At the HSE06 level, interstitial Rh in diamond cubic Si [Fd-3m] (charge 0, spin 1/2, about C2v symmetry, nucleus: Si with 4 Si at 2.36 to 2.39 Å and 1 Rh at 2.73 Å, 2.73 Å from the atom with the most spin, mean of 4 alike) (remark: sensitive to the k-mesh; rough, as it's sensitive to the k-mesh; the isotropic part lacks core polarization) shows a Si-29 contact hyperfine constant of -10.9 MHz and a b(²⁹Si) (A∥ = a + 2b) of -2.28 MHz.